Computed values

Compound & System & Functional & Remark & ⁷¹Ga quadrupole coupling C_Q (eQV_zz/h) [MHz] & η (EFG) \\
\hline
a-InGaZnO4 model prepared by cooling at 3 K/ps & Ga atom (bonded to 4 O; 3.21 Å from the defect) at interstitial H (charge -1; as H on metal; nearest metals Ga at 1.7 Å, Zn at 1.9 Å, Ga at 2.4 Å, Ga at 2.6 Å and Ga at 3.2 Å) & r2SCAN & such values missed their lab check; a learned potential made the glass; usually not the lowest form at this charge & 18.1 & 0.27 \\